{"compound": "InGaZnO₄ (amorphous, low density, 5.24 g/cm³)", "system": "O atom (bonded to 1 In and 2 Zn; 3.47 Å from the defect) at interstitial H (charge +1; as a hydroxyl; nearest metals Zn at 2.4 Å, In at 2.5 Å, In at 2.7 Å, In at 2.7 Å and Zn at 3.6 Å)", "method": "r²SCAN", "remark": "not checked against measurements; a learned potential made the glass; without the cell's charged background, about 0.2 eV higher per unit of positive charge; with the core hole its sign may differ", "initial-state O 1s binding-energy shift (relative to its element's mean in the defect-free film) [eV]": -0.65, "initial-state O 1s binding-energy shift (relative to the same atom without the defect) [eV]": 0.06}